DFT results

compound & symmetry & theory & result \\
\hline
In$_{2}$S & P31m, No. 157 & r²SCAN+rVV10 & ε$_{2}$^inter(0.5 eV) 41; ε$_{2}$^inter(0.75 eV) 50; ε$_{2}$^inter(1 eV) 38; ε$_{2}$^inter(1.25 eV) 34; ε$_{2}$^inter(1.5 eV) 26; ε$_{2}$^inter(2 eV) 24 \\
Sr$_{3}$Pd$_{2}$Au$_{2}$Sn$_{4}$ & Immm, No. 71 & DFT-r2SCAN & ε$_{2}$^inter(0.5 eV) 31; ε$_{2}$^inter(0.75 eV) 27; ε$_{2}$^inter(1 eV) 27; ε$_{2}$^inter(1.25 eV) 32; ε$_{2}$^inter(1.5 eV) 18; ε$_{2}$^inter(2 eV) 8.3 \\
ZrRu$_{3}$Al$_{2}$ & P4/mmm, No. 123 & DFT-r2SCAN & ε$_{2}$^inter(3 eV) 18; ε$_{2}$^inter(5 eV) 10 \\
LaPtCu & P6$_{3}$/mmc, No. 194 & DFT-r2SCAN & ε$_{2}$^inter(3 eV) 14; ε$_{2}$^inter(5 eV) 6.2 \\
Ca$_{2}$Pd$_{6}$B & Fm$\bar{3}$m, No. 225 & DFT-r2SCAN & ε$_{2}$^inter(3 eV) 13; ε$_{2}$^inter(5 eV) 5.6 \\
Hf2Ni3IrSi4 & P-4m2 & DFT-r2SCAN & ε$_{2}$^inter(0.5 eV) 43; ε$_{2}$^inter(0.75 eV) 31; ε$_{2}$^inter(1 eV) 26; ε$_{2}$^inter(1.25 eV) 22; ε$_{2}$^inter(1.5 eV) 19; ε$_{2}$^inter(2 eV) 18 \\
MgGa$_{2}$ & P6/mmm, No. 191 & DFT-r2SCAN & ε$_{2}$^inter(3 eV) 7.8; ε$_{2}$^inter(5 eV) 2.4 \\
Rb$_{2}$AgHg & P2$_{1}$/m, No. 11 & DFT-r2SCAN & ε$_{2}$^inter(3 eV) 4.2; ε$_{2}$^inter(5 eV) 1.5 \\
ScTe$_{5}$ & Cmcm, No. 63 & r²SCAN+rVV10 & ε$_{2}$^inter(0.5 eV) 25; ε$_{2}$^inter(0.75 eV) 16; ε$_{2}$^inter(1 eV) 23; ε$_{2}$^inter(1.25 eV) 28; ε$_{2}$^inter(1.5 eV) 12; ε$_{2}$^inter(2 eV) 7.1 \\
Pt$_{6}$AgSn & P4/mmm, No. 123 & DFT-r2SCAN & ε$_{2}$^inter(3 eV) 14; ε$_{2}$^inter(5 eV) 5.9 \\
CaMg$_{2}$Pd$_{4}$Sn & R$\bar{3}$m, No. 166 & DFT-r2SCAN & ε$_{2}$^inter(0.5 eV) 42; ε$_{2}$^inter(0.75 eV) 36; ε$_{2}$^inter(1 eV) 24; ε$_{2}$^inter(1.25 eV) 22; ε$_{2}$^inter(1.5 eV) 15; ε$_{2}$^inter(2 eV) 11 \\
Y$_{4}$Mg$_{3}$Ni$_{2}$ & P2/m, No. 10 & DFT-r2SCAN & ε$_{2}$^inter(0.5 eV) 83; ε$_{2}$^inter(0.75 eV) 50; ε$_{2}$^inter(1 eV) 28; ε$_{2}$^inter(1.25 eV) 21; ε$_{2}$^inter(1.5 eV) 18; ε$_{2}$^inter(2 eV) 15 \\
Ag8GaAl2 & C2/m & DFT-r2SCAN & ε$_{2}$^inter(0.5 eV) 98; ε$_{2}$^inter(0.75 eV) 49; ε$_{2}$^inter(1 eV) 26; ε$_{2}$^inter(1.25 eV) 17; ε$_{2}$^inter(1.5 eV) 13; ε$_{2}$^inter(2 eV) 11 \\
Ag3Al & Imm2 & DFT-r2SCAN & ε$_{2}$^inter(0.5 eV) 59; ε$_{2}$^inter(0.75 eV) 27; ε$_{2}$^inter(1 eV) 16; ε$_{2}$^inter(1.25 eV) 14; ε$_{2}$^inter(1.5 eV) 16; ε$_{2}$^inter(2 eV) 12 \\
Ca2Zn3Bi4 & Cmce & r²SCAN+rVV10 & ε$_{2}$^inter(0.5 eV) 37; ε$_{2}$^inter(0.75 eV) 28; ε$_{2}$^inter(1 eV) 18; ε$_{2}$^inter(1.25 eV) 16; ε$_{2}$^inter(1.5 eV) 21; ε$_{2}$^inter(2 eV) 33 \\
PdSe & P42/mmc & DFT-r2SCAN & ε$_{2}$^inter(0.5 eV) 2.1; ε$_{2}$^inter(0.75 eV) 2.8; ε$_{2}$^inter(1 eV) 5.2; ε$_{2}$^inter(1.25 eV) 8.4; ε$_{2}$^inter(1.5 eV) 14; ε$_{2}$^inter(2 eV) 21 \\
Ru2HfGa & Fm-3m & DFT-r2SCAN & ε$_{2}$^inter(3 eV) 11; ε$_{2}$^inter(5 eV) 16 \\
Zr$_{4}$Rh$_{7}$Ga$_{6}$ & Im$\bar{3}$m, No. 229 & DFT-r2SCAN & ε$_{2}$^inter(3 eV) 15; ε$_{2}$^inter(5 eV) 9.9 \\
ZrTi$_{4}$Ni & P4/mmm, No. 123 & DFT-r2SCAN & ε$_{2}$^inter(3 eV) 16; ε$_{2}$^inter(5 eV) 7.6 \\
Cr$_{2}$MnCo & Pmmm, No. 47 & DFT-r2SCAN & ε$_{2}$^inter(3 eV) 27; ε$_{2}$^inter(5 eV) 9.3 \\
LaCuGa & P6$_{3}$/mmc, No. 194 & DFT-r2SCAN & ε$_{2}$^inter(3 eV) 8.4; ε$_{2}$^inter(5 eV) 6.8 \\
Ti$_{3}$Ni$_{2}$Zn$_{3}$ & P$\bar{6}$2m, No. 189 & DFT-r2SCAN & ε$_{2}$^inter(3 eV) 17; ε$_{2}$^inter(5 eV) 7.4 \\
ErNiIn & P$\bar{6}$2m, No. 189 & DFT-r2SCAN & ε$_{2}$^inter(0.5 eV) 36; ε$_{2}$^inter(0.75 eV) 33; ε$_{2}$^inter(1 eV) 35; ε$_{2}$^inter(1.25 eV) 22; ε$_{2}$^inter(1.5 eV) 19; ε$_{2}$^inter(2 eV) 17 \\
LiMg3Rh2 & P-3m1 & DFT-r2SCAN & ε$_{2}$^inter(3 eV) 9.5; ε$_{2}$^inter(5 eV) 2.9 \\